## AgNiAuF6 [P-31c]
r²SCAN+U results
magnitude of the Ni spin magnetic moment with spin-orbit coupling: 1.75 Bohr magnetons
magnitude of the Au spin magnetic moment with spin-orbit coupling: 0.90 Bohr magnetons
magnitude of the F spin magnetic moment with spin-orbit coupling: 0.15 Bohr magnetons

## Pb2Mn3(HPO4)2(PO4)2 [P2_1/c]
r²SCAN+U results
magnitude of the Mn spin magnetic moment with spin-orbit coupling: 4.24 Bohr magnetons

## Bi2FeGaO6 [P2_1/c]
r²SCAN+U results
magnitude of the Fe spin magnetic moment with spin-orbit coupling: 4.00 Bohr magnetons

## PtVTe4 [P2/m]
r²SCAN+rVV10 results
magnitude of the V spin magnetic moment with spin-orbit coupling: 1.92 Bohr magnetons

## Rb3TlCr2Br9 [P-3m1]
r²SCAN+U+rVV10 results
magnitude of the Cr spin magnetic moment with spin-orbit coupling: 3.28 Bohr magnetons

## Ba4CrSn3O12 [Im-3m]
r²SCAN+U results
magnitude of the Cr spin magnetic moment with spin-orbit coupling: 1.78 Bohr magnetons
net μ_spin (SOC): 2.00 μB per formula unit

## CsKPuF6 [P-31c]
r²SCAN+U results
magnitude of the Pu spin magnetic moment with spin-orbit coupling: 3.36 Bohr magnetons
net μ_spin (SOC): 3.86 μB per formula unit

## Hf4CoCuAs2 [Pm]
r2SCAN results
magnitude of the Co spin magnetic moment with spin-orbit coupling: 0.80 Bohr magnetons

## Mg2WMoO6 [P2_1/c]
r²SCAN+U results
magnitude of the W spin magnetic moment with spin-orbit coupling: 0.48 Bohr magnetons
magnitude of the Mo spin magnetic moment with spin-orbit coupling: 1.73 Bohr magnetons
net μ_spin (SOC): 3.97 μB per formula unit

## Co6IrPt [P-6m2]
r2SCAN results
magnitude of the Co spin magnetic moment with spin-orbit coupling: 2.03 Bohr magnetons
magnitude of the Ir spin magnetic moment with spin-orbit coupling: 0.72 Bohr magnetons
magnitude of the Pt spin magnetic moment with spin-orbit coupling: 0.42 Bohr magnetons
net μ_spin (SOC): 12.43 μB per formula unit

## Bi2NpMoO8 [C2/m]
r²SCAN+U results
magnitude of the Np spin magnetic moment with spin-orbit coupling: 1.03 Bohr magnetons
magnitude of the Mo spin magnetic moment with spin-orbit coupling: 1.09 Bohr magnetons
net μ_spin (SOC): 2.92 μB per formula unit

## Li2Cu2PoO6 [C2/m]
r2SCAN results
magnitude of the Cu spin magnetic moment with spin-orbit coupling: 0.63 Bohr magnetons

## CrZrTaO6 [P4_2nm]
r²SCAN+U results
magnitude of the Cr spin magnetic moment with spin-orbit coupling: 2.45 Bohr magnetons

## Ba5Os2O9Br2 [P6_3/mmc]
r2SCAN results
magnitude of the Os spin magnetic moment with spin-orbit coupling: 1.01 Bohr magnetons

## Rb2TlCuF6 [Fm-3m]
r2SCAN results
magnitude of the Cu spin magnetic moment with spin-orbit coupling: 0.78 Bohr magnetons

## CuTeF6 [P-1]
r2SCAN results
magnitude of the Cu spin magnetic moment with spin-orbit coupling: 0.74 Bohr magnetons